crystal & space group & experimental value & theory & remark & result \\
\hline
Zr3Fe5Al & P63/mcm & - & DFT (r2SCAN) & - & site magnetic moment (max.) 2.64 μ_B; magnetization 0.64 T; abs((N_↑ − N_↓)/(N_↑ + N_↓)) at E$_{F}$ 10 %; ferromagnetic stabilization energy relative to the lowest competing magnetic order 50 meV per magnetic atom \\
LiO$_{32}$Sr$_{15}$ & P1, no. 1 & - & r2SCAN0 & the magnetic order is undecided & site magnetic moment (max.) 0.34 μ_B; magnetization 0.02 T \\
Ba5Co5O13F & Cc & Ba5Co5O13F (10H, P63/mmc): ordered moment = 2.5 μB (for Co, tetrahedral Co4+ site) & r2SCAN+U & - & site magnetic moment (max.) 2.87 μ_B; magnetization 0.00 T; ferromagnetic stabilization energy relative to the lowest competing magnetic order -169 meV per magnetic atom \\
CoMn$_{8}$NiPt$_{6}$ & Cmmm, no. 65 & - & DFT (r2SCAN) & - & site magnetic moment (max.) 4.02 μ_B; magnetization 0.03 T; abs((N_↑ − N_↓)/(N_↑ + N_↓)) at E$_{F}$ 73 %; ferromagnetic stabilization energy relative to the lowest competing magnetic order -69 meV per magnetic atom \\
Nb$_{4}$Si$_{3}$V & I4/mcm, no. 140 & - & DFT (r2SCAN) & the magnetic order is undecided & site magnetic moment (max.) 0.40 μ_B; magnetization 0.00 T; abs((N_↑ − N_↓)/(N_↑ + N_↓)) at E$_{F}$ 0.00 %; ferromagnetic stabilization energy relative to the lowest competing magnetic order -1 meV per magnetic atom \\
BaNi30N6 & Cmmm & - & DFT (r2SCAN) & the magnetic order is undecided & site magnetic moment (max.) 0.84 μ_B; magnetization 0.32 T; abs((N_↑ − N_↓)/(N_↑ + N_↓)) at E$_{F}$ 63 %; ferromagnetic stabilization energy relative to the lowest competing magnetic order 0.0 meV per magnetic atom \\
CrNbO$_{4}$ (chromium niobate) & Pbcn, no. 60 & - & r2SCANh & - & site magnetic moment (max.) 2.38 μ_B; magnetization 0.00 T; ferromagnetic stabilization energy relative to the lowest competing magnetic order -34 meV per magnetic atom \\
Cu$_{2}$MnPd$_{8}$ & C2/m, no. 12 & - & DFT (r2SCAN) & - & site magnetic moment (max.) 4.17 μ_B; magnetization 0.00 T; abs((N_↑ − N_↓)/(N_↑ + N_↓)) at E$_{F}$ 0.00 %; ferromagnetic stabilization energy relative to the lowest competing magnetic order -11 meV per magnetic atom \\